- MoS2, two-dimensional (2D) nanosheet, -1.5% uniaxial strain along a shortest lattice vector: PET-OMAD-S (machine-learned potential) energy relative to the unstrained cell 2.378 meV/atom, uniaxial stress, positive in tension -1.781 N/m
- YNbO4 [P2/c], +1% biaxial strain in the (010) plane: RPBE energy relative to the unstrained cell 2.168 meV/atom, mean in-plane stress, positive in tension 2.643 GPa
- CdTi2SnO6 [R3], +5.4% shear strain between [0001] and [11-20]: SevenNet-0 (machine-learned potential) energy relative to the unstrained cell 2.498 meV/atom, shear stress 1.131 GPa
- ordered In0.25Ga0.75Se0.5S0.5 [P3m1], +3% biaxial strain in the (0001) plane: PET-OMat-S+D3(BJ) (machine-learned potential) energy relative to the unstrained cell 13.96 meV/atom, mean in-plane stress, positive in tension 2.927 GPa
- ordered In0.75Al0.25Sb [Pmm2], +1.5% biaxial strain in the (100) plane, other dimensions held: PBEsol energy relative to the unstrained cell 3.550 meV/atom, mean in-plane stress, positive in tension 1.425 GPa
- ordered Na0.5Li0.5NbO3 [R3], -1.6% biaxial strain in the (0001) plane: PBE energy relative to the unstrained cell 6.211 meV/atom, mean in-plane stress, positive in tension -4.807 GPa
- ordered Ge0.7Si0.3 [R3m], +1.6% biaxial strain in the (10-10) plane, other dimensions held: PET-OMat-S (machine-learned potential) energy relative to the unstrained cell 5.777 meV/atom, mean in-plane stress, positive in tension 2.433 GPa
- LiInSn2O6 [Pmm2], -1% biaxial strain in the (001) plane: PBEsol energy relative to the unstrained cell 2.123 meV/atom, mean in-plane stress, positive in tension -2.257 GPa
- NiO, two-dimensional (2D) nanosheet, -1.6% uniaxial strain in its plane, at right angles to a shortest lattice vector: rigid-ion Morse (force field) energy relative to the unstrained cell 3.936 meV/atom, uniaxial stress, positive in tension -1.976 N/m
- cristobalite-type BAsO4, -1.5% biaxial strain in the (001) plane: optB86b-vdW energy relative to the unstrained cell 1.273 meV/atom, mean in-plane stress, positive in tension -0.898 GPa
- HfTa2NbN4 [P-6m2], +1.2% biaxial strain in the (0001) plane: PET-OMat-S (machine-learned potential) energy relative to the unstrained cell 5.914 meV/atom, mean in-plane stress, positive in tension 7.066 GPa
- LiNbO3-type InFeO3 [R3c], +1% biaxial strain in the (11-20) plane: SevenNet-l3i5 (machine-learned potential) (remark: not the ground state) energy relative to the unstrained cell 1.663 meV/atom, mean in-plane stress, positive in tension 2.239 GPa